Simulation summary

According to DFT-r2SCAN, Mn5Pt2PdNi2 (P4/mmm) has a magnetic moment of 2.3 Bohr magnetons per atom.